Calculated properties

* a free-standing (101) film of 8 cation layers cut from non-polar orthorhombic (Pbcn) ZrO2, indexed on a 5.0 × 5.6 × 5.2 Å cell, with 2 H2O taken up on each face per 41 Å² cell: LDA on r2SCAN+rVV10 geometries (remark: not checked against measurements; the Pbcn crystal isn't quite a minimum; it may have no barrier to the lower form; sensitive to the arrangement of H; only metastable) magnitude of the vacuum-level step across the film 0.00 eV
* free-standing fluorite (Fm-3m) CeO2(110) slab with 8 cation layers, 1 H2O adsorbed on each surface per 42 Å² cell: r2SCAN on r2SCAN+rVV10 geometries (remark: not checked against measurements; sensitive to the arrangement of H) magnitude of the vacuum-level step across the film 0.04 eV
* substrate-free Hf0.5Zr0.5O2 film with a thickness of 6 cation layers, cut parallel to the (010) plane of the polar Pca21 crystal, spontaneous polarization along c, Hf/Zr/Hf/Zr plane sequence, top and bottom surfaces each with 4 H2O added per 27 Å²: PBEsol on r2SCAN+rVV10 geometries (remark: not checked against measurements; some molecules are loosely bound and turn easily; sensitive to the arrangement of H) magnitude of the vacuum-level step across the film 0.01 eV
* free-standing (010) slab of monoclinic (P21/c) HfO2 with 6 cation layers, 2 HCl adsorbed on each surface per 26 Å² cell: r2SCAN on r2SCAN+rVV10 geometries (remark: not checked against measurements; sensitive to the arrangement of H) magnitude of the vacuum-level step across the film 0.00 eV
* a free-standing (100) film of 8 cation layers cut from anatase (I41/amd) TiO2, 2×1 cell, with 2 H2O taken up on each face per 72 Å² cell: LDA on r2SCAN+rVV10 geometries (remark: not checked against measurements; sensitive to the arrangement of H) magnitude of the vacuum-level step across the film 0.01 eV
* unsupported MgO(110) film (NaCl structure, Fm-3m, 10 cation layers), cell: 2×2, cell area: 50 Å², HF uptake: 2 per face per cell: LDA on r2SCAN+rVV10 geometries (remark: not checked against measurements; sensitive to the arrangement of H) magnitude of the vacuum-level step across the film 0.00 eV
* a free-standing (01-11) film of 6 cation layers cut from hexagonal (P-3m1) La2O3, indexed on a 3.9 × 3.9 × 6.1 Å cell, 2×1 cell, with 1 NH3 taken up on each face per 55 Å² cell: r2SCAN on r2SCAN+rVV10 geometries (remark: not checked against measurements; sensitive to the arrangement of H) magnitude of the vacuum-level step across the film 0.00 eV
* free-standing α-Al2O3(01-12) slab (corundum, R-3c) with 8 cation layers, Miller indices referred to a 4.8 × 4.8 × 13.0 Å cell, 1 HF adsorbed per 24 Å² surface cell on each side: PBEsol on r2SCAN+rVV10 geometries (remark: not checked against measurements; sensitive to the arrangement of H) magnitude of the vacuum-level step across the film 0.00 eV
* free-standing (110)-cut membrane of rutile-structured GeO2 (P42/mnm) comprising 4 cationic layers, cell: 2×1, cell area: 36 Å², H2O uptake: 2 per face per cell: LDA on r2SCAN+rVV10 geometries (remark: not checked against measurements; sensitive to the arrangement of H) magnitude of the vacuum-level step across the film 0.00 eV